Simulation summary

4H-carborundum in No. 186, N_C defect, 4H polytype, C(h) site, q = +1, no phonon-carrier scattering, defect concentration 1×10²⁰ cm⁻³
functional: r²SCAN + T-matrix and Boltzmann transport
remark: this method missed its lab check on dopants that give free carriers; the defect's scattering is probably a little low
κ_L (⊥ c, 300 K): 441 W/(m K)
c-axis lattice thermal conductivity κ_L at 300 K: 356 W/(m K)